Simulation summary

Compound	Symmetry	Method	Result
Hf$_{2}$MnNi$_{9}$	P4/mmm	r²SCAN	unsigned on-site spin magnetic moment (Mn, w/ SOC) 3.71 μ_B; net spin moment μ$_{S}$ from a spin-orbit calculation 5.69 μB per formula unit
TaVRhIr	I$\bar{4}$m2	r²SCAN	Ta–Ir nearest-neighbor distance 2.73 Å; Ta–Rh nearest-neighbor distance 2.73 Å; V–Rh nearest-neighbor distance 2.73 Å
HgN2F2	C2/m	r2SCAN+rVV10	electron effective mass along [010] 0.65 m_0; effective mass of electrons at an angle of 4° to the crystallographic a axis 0.66 m_0; electron mass 4° off the ab-plane normal 8.8 m_0
Sr4PdPt	P4/mmm	r²SCAN	principal EFG component V$_{zz}$ at the Sr site 0.44 ×10²¹ V/m²; asymmetry parameter of the electric field gradient at Sr 0.87; Sr NQCC (absolute value) 3.25 MHz; highest nuclear quadrupole resonance frequency of strontium 0.508 MHz; principal EFG component V$_{zz}$ at the Pd site 0.32 ×10²¹ V/m²; asymmetry parameter of the electric field gradient at Pd 0.00
HfAuGa	F$\bar{4}$3m	r²SCAN	electron effective mass 0.45 m_0
BaSnTe$_{2}$	P4/mmm	r2SCAN + SOC	spin splitting of the valence band 0.00 meV; k-linear spin-splitting coefficient of the valence band 0.00 eV Å; split-off gap in the conduction band 0.43 eV; CB spin splitting 0.00 meV; SOC-induced spin-splitting parameter α (conduction band) 0.00 eV Å
RbTlIn$_{2}$Br$_{8}$	I$\bar{4}$	HSE	calculated energy band gap 3.96 eV
Eu2LuS3	P-3m1	r²SCAN	E$_{f}$ -2.34 eV atom⁻¹